Simulation summary

[DFT-LDA] GeO in P4/nmm: cell volume per atom = 13.1 Å^3/atom
[GGA-PBE] hexagonal close-packed Os, Ru(Os), 1 of 36 replaced: lattice parameter a = 2.753 angstrom, c-axis length = 4.346 angstrom, average distance from the dopant site to its 12 nearest neighbors = 2.722 angstrom, change in cell volume per atom = -0.100 %
[PBE+D3(BJ)] stishovite (O₂Si) in P4₂/mnm, (001) surface plane, 5.4 Å thick film: CBM depth below vacuum = 3.66 eV; vs experimental value: O2Si (phase not stated): electron affinity = 0.9 eV
[PET-MAD-S 1.6 (machine-learned potential)] AlNTi₂ in P6₃/mmc, Al(N)⁰, vs. pure elements, 32 atoms/cell: formation energy = 9.05 eV
[WC] CuInS₂ in P6₃/mmc, Inᵢ⁰, vs. pure elements, 32 atoms/cell (remark: doubtful: it includes the strain energy of another functional's geometry): formation energy = 0.05 eV
[GGA-PBEsol] InN₄Ti₃ in Pm3̄m, V(N)⁰ (next to 6 Ti), supercell size: 32 atoms: density of states N(E) averaged over approximately E_F ± 0.4 eV = 0.357 states/eV per atom
[HSE06@PBE] Ga2Al3P3As2 in Cm, (010) surface, 7.8 Å film: CBM depth below vacuum = 3.96 eV
[GGA-PBEsol] GeO₈SiSn₂ in Cmm2, V(Sn)⁰ (site 2 of 2), vs. pure elements, 24 atoms/cell (remark: doubtful): formation energy = 10.65 eV
[GGA-PBE] (001)-oriented PtSn₄ surface in Ccce, 6.5 Å thick film: mean NN distance = 2.673 angstrom, slab thickness between the outermost nuclei = 5.017 angstrom, minimum nearest-neighbour distance = 2.658 angstrom
[GGA-PBEsol] MgSiO3 in R3c, neutral Mg vacancy, 40-atom cell: computed widest band gap in the vicinity of the Fermi level = 5.210 eV, computed occupied-unoccupied gap = 0.000 eV; vs experimental value: undoped MgSiO3 (enstatite, Pbca): band gap = 8.8 eV (300 K, normal-incidence specular reflectance)
[WC] (010)-oriented ordered Ta₀.₄Nb₀.₆N surface in Amm2, 14.8 Å thick film: workfunction = 4.21 eV
[GGA-PBEsol] IrO2 in P42/mnm, under +0.75% of biaxial strain in the (001) plane: density of states N(E) averaged over approximately E_F ± 0.4 eV = 0.479 states/eV per atom
[RPBE] Bi₃Li₄Mg in I4/mmm: heat of formation = -0.31 eV/atom
[GGA-PBE] (110)-oriented FeO₄Sb surface in I4₁md, 4.7 Å thick film: surface formation energy = 0.86 J m-2
[GGA-PBE] Li₄O₄Ti in Cmcm, V(Ti)⁰, vs. pure elements, 36 atoms/cell: formation energy = 15.30 eV
[GGA-PBEsol] (100)-oriented ordered Mg₀.₈Cd₀.₂S surface in I4̄m2, 4.0 Å thick film: CBM depth below vacuum = 3.36 eV
[MACE-MPA-0 (machine-learned potential)] zinc-blende Si₀.₅Ge₀.₅, Sb(Si), 1 of 16 replaced: substitution energy = 0.26 eV
[GGA-PBE] Al₄MgO₈Zn in Cm: lattice parameter a = 17.11 angstrom, b lattice parameter = 3.094 angstrom, c-axis length = 5.344 angstrom
[rev-vdW-DF2] Te₄TiW in P6̄m2, Br(Te) (next to 3 W), 1 of 16 replaced: substitution energy = 0.05 eV
[GGA-PBE] (010)-oriented ordered CdS₀.₇₅Se₀.₂₅ surface in Cm, 8.5 Å thick film: computed energy gap = 1.74 eV
[r²SCAN] AlCu in P-6m2, (11-20) surface, 4.1 Å film: computed energy gap = 0.00 eV; vs experimental value: bulk AlCu (body-centered orthorhombic): band gap = 0 eV (metallic, no gap)
[GGA-PBE] BaNb₂O₆Sr in P4/mmm, V(O)⁰ (site 3 of 3), vs. pure elements, 30 atoms/cell (remark: doubtful: it includes the strain energy of another functional's geometry): formation energy = 6.07 eV
[PET-OMat-S (machine-learned potential)] (112̄0)-oriented AgCrSeTe surface in R3m, 5.6 Å thick film: surface formation energy = 0.38 J m-2
[GGA-PBEsol] ordered Ge₀.₁₂₅Si₀.₈₇₅ in Pm, Bi(Ge), 1 of 4 replaced: computed occupied-unoccupied gap = 0.000 eV
[r²SCAN+D3(BJ)] CuScSi, (101̄0) surface slab, thickness t ≈ 11 Å (ordered-cell indices), Li substitution at the outermost Sc sites: workfunction = 3.88 eV
[HSE06@PBE] Mg₂S₃SeZn₂ in Amm2: computed energy gap = 3.10 eV
[PBE0+D3(BJ)-ATM] (112̄0)-oriented AgBrGaN surface in R3m, 10.0 Å thick film: computed energy gap = 2.28 eV
[HSE] (101̄0)-oriented AgF₂H surface in R3̄m, 8.9 Å thick film: CBM depth below vacuum = 4.94 eV
[PET-OMat-S (machine-learned potential)] BaSn₃ in P6₃/mmc, V(Ba)⁰, 24-atom simulation cell, Sn-rich chemical potentials: formation energy = 0.59 eV
[vdW-DF-cx] AsCuMg in P4/nmm, Ni(Cu), 1 of 8 replaced (remark: doubtful): density of states N(E) averaged over approximately E_F ± 0.4 eV = 0.165 states/eV per atom
[GGA-PBEsol] (110)-oriented O₄SiZn₂-II surface, 9.9 Å thick film: ionization potential = 7.73 eV
[PBE+D3(BJ)] S₈Sn₃V in P3̄m1, 2D sheet, 1 ML (remark: doubtful: the cell's symmetry or starting geometry may have kept it from a lower structure): density of states N(E) averaged over approximately E_F ± 0.2 eV = 0.330 states/eV per atom